[hybrid DFT (HSE06)] Si (elemental silicon), Co on a lattice site (Co_Si), charge 0, spin 1/2, about C3v symmetry, nucleus: Si with 1 Co at 2.33 Å and 3 Si at 2.34 to 2.38 Å, 2.33 Å from the atom with the most spin, mean of 3 alike (remark: not fully relaxed; may be spin-contaminated; the isotropic part lacks core polarization): Si-29 contact hyperfine constant = 99.6 MHz, A_dip(²⁹Si) (A∥ = A_iso + 2A_dip) = 23.3 MHz